Relaxed structures from a DFT study of atomic N adsorbed on Si(111), with one OH on each top Si atom

They can include metastable forms and reference structures, such as a clean host or a free molecule. Learned potentials proposed many of the starting structures, and made any amorphous part.

A slab (H18NO9Si54, net moment 1 μB), relaxed in r2SCAN+rVV10 with the first 27 atoms held:
82
Lattice="11.531 0 0 -5.7655 9.9862 0 0 0 28" pbc="T T F"
H 1.922 1.11 5
H 5.765 1.11 5
H 9.609 1.11 5
H 0 4.439 5
H 3.844 4.439 5
H 7.687 4.439 5
H -1.922 7.768 5
H 1.922 7.768 5
H 5.765 7.768 5
Si 1.922 1.11 6.495
Si 5.766 1.11 6.495
Si 9.609 1.11 6.495
Si 0 4.438 6.495
Si 3.844 4.438 6.495
Si 7.687 4.438 6.495
Si -1.922 7.767 6.495
Si 1.922 7.767 6.495
Si 5.766 7.767 6.495
Si 0 0 7.28
Si 3.844 0 7.28
Si 7.687 0 7.28
Si -1.922 3.329 7.28
Si 1.922 3.329 7.28
Si 5.766 3.329 7.28
Si -3.844 6.657 7.28
Si 0 6.657 7.28
Si 3.844 6.657 7.28
Si 7.668 0.013 9.634
Si 11.493 0.013 9.645
Si -1.93 3.342 9.624
Si 1.929 3.305 9.606
Si 5.751 3.332 9.624
Si -3.82 6.684 9.612
Si 3.845 6.676 9.615
Si -1.936 9.955 9.619
Si 0.064 6.628 9.675
Si 5.789 5.57 10.334
Si -0.004 2.244 10.404
Si 3.843 2.179 10.384
Si 7.679 2.238 10.402
Si 2.012 5.481 10.45
Si -1.905 5.563 10.38
Si -3.877 8.89 10.409
Si -0.008 8.865 10.403
Si 3.806 8.88 10.444
N 2.303 5.286 12.173
Si 3.766 2.212 12.741
Si -2.036 5.604 12.711
Si 5.714 5.597 12.67
Si -0.137 8.948 12.741
Si 7.659 2.248 12.756
Si -0.047 2.287 12.753
Si -3.957 8.9 12.764
Si 3.713 8.881 12.812
Si 3.694 4.511 12.917
Si 1.837 1.125 13.536
Si 9.589 1.134 13.548
Si 5.722 1.172 13.509
Si 7.592 4.474 13.485
Si -2.033 7.799 13.534
Si 5.65 7.768 13.527
Si 1.496 5.774 13.643
Si -0.381 4.376 13.819
Si 1.725 8.085 13.854
O 2.94 4.987 14.506
H 3.469 5.568 15.076
O 1.869 0.973 15.203
O 5.817 1.015 15.189
O 9.662 1.135 15.213
O 7.656 4.498 15.175
O 5.647 7.5 15.186
O -2.021 7.633 15.194
O -0.936 3.989 15.357
O 1.687 8.534 15.447
H 6.125 1.805 15.647
H 9.982 1.984 15.556
H -1.821 4.336 15.553
H 7.408 5.352 15.552
H 1.285 9.401 15.61
H 1.753 1.784 15.707
H 5.554 8.293 15.726
H -2.004 8.455 15.695

A slab (H18NO9Si54, net moment 1 μB), relaxed in r2SCAN+rVV10 with the first 27 atoms held:
82
Lattice="11.531 0 0 -5.7655 9.9862 0 0 0 28" pbc="T T F"
H 1.922 1.11 5
H 5.765 1.11 5
H 9.609 1.11 5
H 0 4.439 5
H 3.844 4.439 5
H 7.687 4.439 5
H -1.922 7.768 5
H 1.922 7.768 5
H 5.765 7.768 5
Si 1.922 1.11 6.495
Si 5.766 1.11 6.495
Si 9.609 1.11 6.495
Si 0 4.438 6.495
Si 3.844 4.438 6.495
Si 7.687 4.438 6.495
Si -1.922 7.767 6.495
Si 1.922 7.767 6.495
Si 5.766 7.767 6.495
Si 0 0 7.28
Si 3.844 0 7.28
Si 7.687 0 7.28
Si -1.922 3.329 7.28
Si 1.922 3.329 7.28
Si 5.766 3.329 7.28
Si -3.844 6.657 7.28
Si 0 6.657 7.28
Si 3.844 6.657 7.28
Si 7.695 0.028 9.639
Si 1.915 3.337 9.623
Si 5.799 3.308 9.632
Si 9.59 3.322 9.642
Si -3.838 6.661 9.63
Si -0.006 6.655 9.628
Si 3.833 6.66 9.617
Si -5.752 9.98 9.625
Si -1.924 9.98 9.623
Si -0.006 2.214 10.393
Si 3.847 2.222 10.366
Si -1.925 5.542 10.427
Si 5.758 5.54 10.359
Si 1.916 5.554 10.419
Si -3.837 8.874 10.44
Si 0.009 8.882 10.387
Si 3.851 8.881 10.392
Si 7.701 2.217 10.545
Si 0.07 2.207 12.73
Si 3.84 2.224 12.699
Si 5.72 5.513 12.684
Si 3.884 8.792 12.726
Si 0.009 8.864 12.726
Si -1.951 5.512 12.785
Si 1.886 5.544 12.777
Si -3.827 8.845 12.808
Si 7.572 2.268 12.987
Si 1.973 1.109 13.504
Si 3.81 4.417 13.517
Si 5.775 7.676 13.517
Si 1.93 7.769 13.539
Si 5.654 1.057 13.568
Si -0.024 4.399 13.563
Si 7.604 4.528 13.613
Si -1.881 7.733 13.551
Si 10.086 0.815 13.884
N 8.645 1.605 14.092
O 5.516 0.831 15.218
O 1.937 1.167 15.188
O 3.833 4.231 15.176
O 0.008 4.279 15.218
O 5.717 7.49 15.173
O -1.802 7.657 15.213
O 1.927 7.706 15.203
O 10.814 0.306 15.289
O 7.511 4.664 15.262
H 0.131 0.73 15.514
H 2.239 2.003 15.565
H 7.191 5.516 15.585
H 5.496 8.33 15.609
H 1.828 8.555 15.649
H 3.838 5.047 15.688
H -0.293 5.051 15.707
H -1.612 8.494 15.653
H 5.679 1.61 15.76

A slab (H18NO9Si54, net moment 1 μB), relaxed in r2SCAN+rVV10 with the first 27 atoms held:
82
Lattice="11.531 0 0 -5.7655 9.9862 0 0 0 28" pbc="T T F"
H 1.922 1.11 5
H 5.765 1.11 5
H 9.609 1.11 5
H 0 4.439 5
H 3.844 4.439 5
H 7.687 4.439 5
H -1.922 7.768 5
H 1.922 7.768 5
H 5.765 7.768 5
Si 1.922 1.11 6.495
Si 5.766 1.11 6.495
Si 9.609 1.11 6.495
Si 0 4.438 6.495
Si 3.844 4.438 6.495
Si 7.687 4.438 6.495
Si -1.922 7.767 6.495
Si 1.922 7.767 6.495
Si 5.766 7.767 6.495
Si 0 0 7.28
Si 3.844 0 7.28
Si 7.687 0 7.28
Si -1.922 3.329 7.28
Si 1.922 3.329 7.28
Si 5.766 3.329 7.28
Si -3.844 6.657 7.28
Si 0 6.657 7.28
Si 3.844 6.657 7.28
Si 3.85 0.007 9.622
Si -1.929 3.344 9.621
Si 1.954 3.316 9.635
Si 5.749 3.326 9.636
Si 0.001 6.655 9.627
Si 3.845 6.664 9.636
Si 7.683 6.653 9.63
Si 1.935 9.981 9.627
Si 5.757 9.979 9.624
Si 0 2.225 10.356
Si 7.682 2.218 10.385
Si 1.925 5.542 10.406
Si 5.76 5.546 10.426
Si -1.923 5.557 10.431
Si -3.84 8.881 10.382
Si 0.006 8.882 10.391
Si 3.861 2.194 10.493
Si 3.846 8.876 10.457
Si -0.018 2.237 12.684
Si 7.753 2.224 12.718
Si 0.026 8.825 12.725
Si -3.845 8.867 12.719
Si 1.881 5.546 12.753
Si 5.732 5.521 12.783
Si -1.948 5.557 12.794
Si 3.848 8.851 12.833
Si 3.712 2.26 12.892
Si 1.795 1.067 13.539
Si 9.649 1.123 13.504
Si -0.025 4.418 13.537
Si -1.92 7.789 13.542
Si 7.663 4.414 13.556
Si 3.767 4.489 13.583
Si 1.899 7.721 13.564
Si 5.801 7.739 13.561
Si 6.211 0.863 13.871
N 4.786 1.693 14.059
O 1.66 0.879 15.193
O 9.603 1.202 15.188
O 0.012 4.186 15.192
O 7.665 4.281 15.214
O 3.725 4.442 15.24
O 1.757 7.608 15.208
O -1.944 7.731 15.204
O 5.928 7.662 15.216
O 6.915 0.403 15.305
H 7.793 0.778 15.5
H 9.85 2.062 15.552
H 4.253 3.712 15.587
H 1.512 8.462 15.601
H 1.557 1.696 15.695
H 0.241 4.96 15.719
H 7.542 5.105 15.699
H 6.088 8.504 15.658
H -2.064 8.576 15.651

A slab (H18NO9Si54, net moment 1 μB), relaxed in r2SCAN+rVV10 with the first 27 atoms held:
82
Lattice="11.531 0 0 -5.7655 9.9862 0 0 0 28" pbc="T T F"
H 1.922 1.11 5
H 5.765 1.11 5
H 9.609 1.11 5
H 0 4.439 5
H 3.844 4.439 5
H 7.687 4.439 5
H -1.922 7.768 5
H 1.922 7.768 5
H 5.765 7.768 5
Si 1.922 1.11 6.495
Si 5.766 1.11 6.495
Si 9.609 1.11 6.495
Si 0 4.438 6.495
Si 3.844 4.438 6.495
Si 7.687 4.438 6.495
Si -1.922 7.767 6.495
Si 1.922 7.767 6.495
Si 5.766 7.767 6.495
Si 0 0 7.28
Si 3.844 0 7.28
Si 7.687 0 7.28
Si -1.922 3.329 7.28
Si 1.922 3.329 7.28
Si 5.766 3.329 7.28
Si -3.844 6.657 7.28
Si 0 6.657 7.28
Si 3.844 6.657 7.28
Si -1.907 3.338 9.637
Si 1.935 3.306 9.608
Si 5.783 3.322 9.625
Si -3.842 6.673 9.632
Si -0.011 6.658 9.626
Si 3.874 6.681 9.612
Si -1.945 9.98 9.625
Si 1.919 9.98 9.633
Si 11.488 0.03 9.666
Si 1.949 5.543 10.296
Si 3.867 2.211 10.409
Si 7.706 2.216 10.41
Si 5.778 5.541 10.401
Si -1.925 5.556 10.431
Si -3.886 8.896 10.422
Si -0.016 8.877 10.391
Si 0.013 2.263 10.485
Si 3.809 8.864 10.488
Si 2.14 5.111 12.538
Si 5.85 5.522 12.749
Si -0.146 8.864 12.723
Si 3.912 2.106 12.762
Si 7.739 2.175 12.759
Si -1.957 5.617 12.786
Si -4.014 8.934 12.774
Si 0.032 2.41 12.861
Si 3.641 8.716 12.865
Si 5.835 1.038 13.523
Si 4.038 4.281 13.514
Si 7.738 4.385 13.548
Si -2.099 7.834 13.535
Si 9.653 1.042 13.555
Si 1.906 1.159 13.564
Si 5.649 7.714 13.564
N 1.244 6.027 13.712
Si -0.023 4.764 13.782
Si 1.549 7.738 13.815
O 5.908 0.877 15.194
O 1.992 0.996 15.227
O 9.662 0.981 15.224
O 3.891 4.259 15.174
O 7.684 4.261 15.212
O 5.674 7.551 15.228
O -2.058 7.713 15.2
O -0.221 4.354 15.374
O 1.535 8.128 15.415
H 4.006 5.108 15.613
H 1.302 9.047 15.611
H 6.092 1.692 15.674
H 2.155 1.814 15.709
H 9.849 1.823 15.656
H 7.737 5.096 15.69
H 5.476 8.356 15.719
H -2.17 8.544 15.673
H -0.099 5.089 15.986
